First-principles data

hybrid DFT (HSE06) predicts that orthorhombic NdCN₂F (#63) has a magnetization M of 0.60 Bohr magnetons per atom.
PBEsol+SOC predicts that trigonal CoNi₂In₃ (#164) has a magnetization M of 0.11 Bohr magnetons per atom.
DFT (r2SCAN) predicts that La2NiO4 (I4/mmm) (+2% biaxial strain in the (001) plane, other dimensions held) has a magnetization M of 0.29 Bohr magnetons per atom.
hybrid DFT (HSE06) gives YFeCd5 (P4/mmm) (+1.6% biaxial strain in the (110) plane, other dimensions held) (remark: not the ground state) a magnetization M of 0.00 Bohr magnetons per atom.
DFT (LDA) predicts that rhombohedral barium chromate(V) (Ba₃Cr₂O₈) (#166) (+2.25% biaxial strain in the (10-10) plane) has a magnetization M of 0.15 Bohr magnetons per atom.
DFT (r2SCAN) gives VHf2NbO8 (Cmm2) a magnetization M of 0.17 Bohr magnetons per atom.
DFT (PBEsol) gives hexagonal vanadium(II) selenide (VSe) (#194) (-1.2% biaxial strain in the (10-10) plane) (remark: not the ground state) a magnetization M of 0.99 Bohr magnetons per atom.
hybrid DFT (HSE06) gives orthorhombic FePd₂Se₂ (#72) (-0.8% uniaxial strain along [010]) a magnetization M of 0.46 Bohr magnetons per atom.